Computed values

Within HSE06, a Ge dangling bond (backed by two Si and one Ge) near the interface of SiO2 on relaxed Si0.75Ge0.25(001) (1.4 Å into the Si0.75Ge0.25 from interface 1, total charge +1, reaction: Ge-H + H in a bond of the channel → bare Ge + H2) (remark: one path at one site in one model; the reactants have a lower arrangement; this method missed its lab check) is found to have a reactant-state energy relative to the separated neutral dangling bond, H₂ gas molecule and hole at the top of the Si₀.₇₅Ge₀.₂₅ valence band of 0.12 eV.